HSE06 hybrid DFT run on yttrium silver scandium sulfide (YAg4Sc3S8) (P3m1, no. 156) finished: bandgap calculated with spin–orbit coupling (SOC) = 2.59 eV
HSE06 hybrid DFT run on AlTi4Ge2AsO16 (Pmma, no. 51) finished: bandgap calculated with spin–orbit coupling (SOC) = 2.91 eV
r2SCANh run on Y4Ta12O35S (Cm) finished: bandgap calculated with spin–orbit coupling (SOC) = 2.88 eV, crystal density = 8.00 g/cm^3, energy relative to competing phases = 26 meV/atom
HSE06 hybrid DFT run on Na8Bi7SbO24 (R3, no. 146) finished: bandgap calculated with spin–orbit coupling (SOC) = 2.87 eV, crystal density = 6.28 g/cm^3, energy relative to competing phases = 1 meV/atom
r2SCANh run on Ga15Al16Ge2As31 (R3m, no. 160) finished: bandgap calculated with spin–orbit coupling (SOC) = 0.75 eV, crystal density = 4.50 g/cm^3, energy relative to competing phases = 28 meV/atom
HSE06+D3 run on Sn3WTeSe4 (Pc, no. 7) finished: bandgap calculated with spin–orbit coupling (SOC) = 1.12 eV, crystal density = 7.45 g/cm^3, energy relative to competing phases = 48 meV/atom
B3LYP run on K23In(CN2)12 (P1, no. 1) finished: bandgap calculated with spin–orbit coupling (SOC) = 4.25 eV, crystal density = 2.19 g/cm^3
HSE06 hybrid DFT run on Al4Ge3Sb4SiO24 (Cmm2, no. 35) finished: bandgap calculated with spin–orbit coupling (SOC) = 4.06 eV
HSE06 hybrid DFT run on Cd7ZnTe8 (F-43m) finished: bandgap calculated with spin–orbit coupling (SOC) = 1.31 eV
HSE06 hybrid DFT run on Zn8SeS7 (Pmn21) finished: bandgap calculated with spin–orbit coupling (SOC) = 2.84 eV
HSE06 hybrid DFT run on thallium lanthanum uranium chloride (Tl16La7UCl40) (Cm, no. 8) finished: bandgap calculated with spin–orbit coupling (SOC) = 2.24 eV
HSE06 hybrid DFT run on Ca6C9H9Br10Cl2 (P-3, no. 147) finished: bandgap calculated with spin–orbit coupling (SOC) = 3.20 eV
HSE06 hybrid DFT run on Y15AuTi15MoO56 (R-3m, no. 166) finished: bandgap calculated with spin–orbit coupling (SOC) = 1.69 eV
HSE06 hybrid DFT run on Li10Ca4CdSi5S20 (I222, no. 23) finished: bandgap calculated with spin–orbit coupling (SOC) = 2.63 eV
r2SCANh run on TlCuMg17Cd5S24 (P1, no. 1) finished: bandgap calculated with spin–orbit coupling (SOC) = 1.80 eV, crystal density = 3.02 g/cm^3
r2SCAN meta-GGA run on Ba3B2N4 (Pm-3m, no. 221) finished: bandgap calculated with spin–orbit coupling (SOC) = 2.48 eV
HSE06 hybrid DFT run on Rb8HBr4F3 (R-3m, no. 166) finished: bandgap calculated with spin–orbit coupling (SOC) = 4.70 eV
B3LYP run on Ca15Sn(CN2)16 (R-3m, no. 166) finished: bandgap calculated with spin–orbit coupling (SOC) = 4.27 eV, crystal density = 2.35 g/cm^3
HSE06 hybrid DFT run on calcium ruthenium oxide (Ca15RuO16) (Im-3m, no. 229) finished: bandgap calculated with spin–orbit coupling (SOC) = 3.59 eV
HSE06 hybrid DFT run on GeSi11C12 (Pmc21) finished: bandgap calculated with spin–orbit coupling (SOC) = 2.95 eV
HSE06 hybrid DFT run on Ga7AlP8 (F-43m) finished: bandgap calculated with spin–orbit coupling (SOC) = 2.23 eV
HSE06 hybrid DFT run on Cd15Ga16SnO16N16 (P1) finished: bandgap calculated with spin–orbit coupling (SOC) = 1.25 eV, crystal density = 6.55 g/cm^3, energy relative to competing phases = 130 meV/atom
HSE06 hybrid DFT run on TlAuS2 (P4212) finished: bandgap calculated with spin–orbit coupling (SOC) = 0.71 eV, crystal density = 7.34 g/cm^3, energy relative to competing phases = 41 meV/atom
HSE06 hybrid DFT run on cesium lanthanum bismuth telluride (Cs5LaBi4Te10) (C2/m, no. 12) finished: bandgap calculated with spin–orbit coupling (SOC) = 1.19 eV